Simulation summary

At the rev-vdW-DF2 level, Ta₅VCoSb in Pmm2, No. 25 shows an electronic DOS in a window of about ±0.2 eV centered on the Fermi energy of 1.245 states/eV per atom, a near-E_F spin polarization of 21.03 % and a max. atomic spin moment m_s of 0.680 μB.
According to r2SCAN meta-GGA, Zr₂Si in I4/mmm, No. 139 has an electronic DOS in a window of about ±0.2 eV centered on the Fermi energy of 0.578 states/eV per atom and an energy difference ΔE with respect to the I4/mcm phase of 99.89 meV per atom.